{"formula": "Cl5Cs2ISb", "sg": "P4/mmm", "xc": "HSEsol", "net spin moment [μB/atom]": 0.00}
{"formula": "Fe3Sb2", "sg": "C2/m", "xc": "r²SCAN+rVV10", "cell volume per atom [Å3/atom]": 19.4}
{"formula": "Al3Ba2La4O18Ti2W", "sg": "P-3", "xc": "HSE06", "ΔE_f [eV/atom]": -3.17}
{"formula": "Mn3Na2O6Si", "sg": "P-31m", "xc": "r²SCAN+U", "net spin moment [μB/atom]": 0.00}
{"formula": "FeMo2O4", "sg": "I41/amd", "xc": "r²SCAN+U", "cell volume per atom [Å3/atom]": 12.2}
{"formula": "CoFeInO4", "sg": "R3m", "xc": "r²SCAN+U", "calculated energy band gap [eV]": 1.33}
{"formula": "HfN2Sn", "sg": "R3m", "xc": "r²SCAN+rVV10", "net spin moment [μB/atom]": 0.00}
{"formula": "(0001)-oriented AlIrLi2PtSnZr2 surface", "sg": "R3m", "xc": "r2SCAN", "remark": "may be polar", "surface energy [J m⁻²]": 1.58}
{"formula": "CuGe2N3", "sg": "Cmc21", "case": "NM calculation", "xc": "r2SCAN", "cell volume per atom [Å3/atom]": 11.2}
{"formula": "Ti2Mn2H", "sg": "P4/mmm", "xc": "r2SCAN", "bulk modulus B_0 [GPa]": 100}
{"formula": "P5Ti2V3", "sg": "P63/mmc", "case": "NM calculation", "xc": "r²SCAN+rVV10", "cell volume per atom [Å3/atom]": 14.2}
{"formula": "ScTiOsO6", "sg": "P312", "xc": "r²SCAN+U", "bulk modulus B_0 [GPa]": 188}
{"formula": "GeNi2Te5", "sg": "P-3m1", "xc": "r²SCAN+rVV10", "density [g/cm³]": 7.13, "energy relative to the most stable decomposition products [meV atom⁻¹]": 17, "cohesion energy [eV/atom]": 3.48, "density of states at the Fermi level [per eV per atom]": 0.47}
{"formula": "Fe3GaO6", "sg": "R32", "xc": "r²SCAN+U", "density [g/cm³]": 5.52, "energy relative to the most stable decomposition products [meV atom⁻¹]": 9}
{"formula": "GaNi5Ti6", "sg": "P-1", "xc": "r2SCAN", "density [g/cm³]": 6.53, "energy relative to the most stable decomposition products [meV atom⁻¹]": 40, "cohesion energy [eV/atom]": 4.91, "density of states at the Fermi level [per eV per atom]": 0.74}
{"formula": "C2Hf3Ir", "sg": "Cmcm", "xc": "r2SCAN", "net spin moment [μB/atom]": 0.00}